DFT results

Cl-for-Al substitution at the CSL interface of IrAl(110) and WC-type TaN(0001) (Ta-terminated), A = 1.14 nm² per solute, coincidence lattice of 9:16 surface meshes, azimuthal rotation 5.9°, TaN strained by -0.4% and -4.2%
functional: r2SCAN
remark: this method missed its lab check; an idealized interface, with no sites tried inside the TaN; the host has moments that may be an artifact; the conductor would break within itself first
solute-induced change in the work of separation per solute atom in the Rice-Wang model, solute on the TaN side after fracture (negative = embrittling): -3.43 eV
change in work of separation per unit area, solute on the TaN fracture surface: -0.48 J/m²

O at the Σ3 (112)[1-10] symmetric tilt grain boundary in bcc Mo, one solute atom per 0.73 nm²
functional: PBEsol
remark: only its sign in r2SCAN was checked against measurements
solute-induced change in the work of separation per solute atom in the Rice-Wang model, lowest-energy site on either fracture surface (negative = embrittling): -2.49 eV

Ru at the Σ5 symmetric tilt grain boundary on the (310) plane with [001] tilt axis in fcc Cu, area per solute atom of 0.81 nm²
functional: RPBE
remark: only its sign in r2SCAN was checked against measurements
Δ(2γ_int) per solute atom in the Rice-Wang model, solute in the as-cleaved position (negative = embrittling): 0.84 eV

Ru-site P at the commensurate RuAl(110)/TiN(111) heterointerface, Ti-terminated on the TiN side, A = 1.64 nm² per solute, coincidence lattice of 13:21 surface meshes, azimuthal rotation 11.3°, TiN strained by 1.7% and -1.2%
functional: RPBE
remark: the same calculation in r2SCAN missed its lab check; an idealized interface, with no sites tried inside the TiN; a lower, rearranged form isn't counted; the conductor would break within itself first
solute-induced change in the work of separation per solute atom in the Rice-Wang model, solute on the TiN side after fracture (negative = embrittling): -1.89 eV

carbon segregated at the Cu(111)∥Al-terminated wz-AlN(0001) coincidence interface, A = 0.72 nm² per solute, coincidence lattice of 13:9 surface meshes, azimuthal rotation 13.9°, AlN strained by -2.2% and -2.2%
functional: PBEsol
remark: the same calculation in r2SCAN missed its lab check; an idealized interface, with no sites tried inside the AlN; the conductor would break within itself first
Rice-Wang strengthening energy per solute atom (positive = strengthening, negative = embrittling), solute remaining on the Cu surface: 0.28 eV

interfacial Mn in the Cu(111)/N-TiN(111) coincidence interface (N-terminated TiN), A = 0.66 nm² per solute, coincidence lattice of 4:3 surface meshes, azimuthal rotation 30°, TiN strained by -2.4% and -2.4%
functional: r2SCAN
remark: this method missed its lab check; an idealized interface, with no sites tried inside the TiN
Rice-Wang strengthening energy per solute atom (positive = strengthening, negative = embrittling), solute remaining on the Cu surface: 0.59 eV
change in the Griffith work of interfacial separation due to the solute (solute on the Cu fracture surface): 0.14 J/m²

F segregated at the Σ9 (114)[1-10] symmetric tilt grain boundary in bcc W, area per solute atom of 0.85 nm²
functional: RPBE
remark: only its sign in r2SCAN was checked against measurements
solute-induced change in the work of separation per solute atom in the Rice-Wang model, lowest-energy site on either fracture surface (negative = embrittling): -4.03 eV

interstitial C at the coincidence interface of NiAl(110) with bcc Ta(110), areal solute density 1/0.70 nm⁻², commensurate 2:3 surface cells, θ = 0°, ε(Ta) = 0.1%, 0.1%
functional: RPBE
remark: the same calculation in r2SCAN missed its lab check; an idealized interface, with no sites tried inside the Ta; the conductor would break within itself first
Rice-Wang strengthening energy per solute atom (positive = strengthening, negative = embrittling), solute remaining on the Ta surface: -0.60 eV

Sn on the Ni site at the (110) twin boundary in MnP-type NiSi, area per solute atom of 0.68 nm²
functional: RPBE
remark: not checked against measurements; the fracture surfaces are metastable
solute-induced change in the work of separation per solute atom in the Rice-Wang model, lowest-energy site on either fracture surface (negative = embrittling): -3.43 eV

Cl on the Al sublattice at the Σ7 (321)[-111] symmetric tilt GB of CsCl-ordered NiAl, area per solute atom of 0.92 nm²
functional: PBEsol
remark: not checked against measurements
Δ(2γ_int) per solute atom in the Rice-Wang model, solute in the as-cleaved position (negative = embrittling): -2.50 eV

P_Sc substitution at the CSL Σ3 (112)[1-10] symmetric tilt boundary in Al3Sc with the L1_2 structure, area per solute atom of 1.64 nm²
functional: RPBE
remark: not checked against measurements; the cut leaves faces that lie above the crystal's plain ones
solute-induced change in the work of separation per solute atom in the Rice-Wang model, lowest-energy site on either fracture surface (negative = embrittling): -1.22 eV

P substituting for Mo at the coincidence interface of tetragonal MoSi2(110) with Ti-terminated TiN(111), one solute atom per 0.71 nm², matched at 4:9 surface cells, rotated by 0.1°, TiN strained by 0.9% and 0.6%
functional: RPBE
remark: the same calculation in r2SCAN missed its lab check; an idealized interface, with no sites tried inside the TiN; the conductor would break within itself first
solute-induced change in the work of separation per solute atom in the Rice-Wang model, solute on the MoSi2 side after fracture (negative = embrittling): -0.58 eV

P at the coincidence interface of Mo(110) with Si-terminated 3C-SiC(111), one solute atom per 0.84 nm², matched at 6:5 surface cells, rotated by 19.5°, SiC strained by 2.3% and 0.2%
functional: r2SCAN
remark: this method missed its lab check; an idealized interface, with no sites tried inside the SiC; includes a transfer of charge that parted faces wouldn't have
solute-induced change in the work of separation per solute atom in the Rice-Wang model, solute on the SiC side after fracture (negative = embrittling): -0.79 eV
change in work of separation per unit area, solute on the SiC fracture surface: -0.15 J/m²

Cl-for-Sc substitution at the CSL interface of Al3Sc(111) and WC-type TaN(0001) (N-terminated), A = 0.87 nm² per solute, coincidence lattice of 1:4 surface meshes, azimuthal rotation 0°, TaN strained by -1.6% and -1.6%
functional: RPBE
remark: the same calculation in r2SCAN missed its lab check; an idealized interface, with no sites tried inside the TaN; the conductor would break within itself first; the fracture surfaces are metastable
solute-induced change in the work of separation per solute atom in the Rice-Wang model, solute on the Al3Sc side after fracture (negative = embrittling): -1.93 eV

interstitial O at the coincidence interface of B20 CoSi(001) with TiN(001), A = 0.77 nm² per solute, coincidence lattice of 4:9 surface meshes, azimuthal rotation 0°, TiN strained by -2.4% and -2.4%
functional: PBEsol
remark: the same calculation in r2SCAN missed its lab check; an idealized interface, with no sites tried inside the TiN; the interface was relaxed in a higher electronic state
solute-induced change in the work of separation per solute atom in the Rice-Wang model, solute on the CoSi side after fracture (negative = embrittling): -0.43 eV

C solute atom in the Σ7 (321)/[-111] symmetric tilt GB in face-centred cubic Ir, area per solute atom of 0.83 nm²
functional: RPBE
remark: only its sign in r2SCAN was checked against measurements
solute-induced change in the work of separation per solute atom in the Rice-Wang model, lowest-energy site on either fracture surface (negative = embrittling): -1.06 eV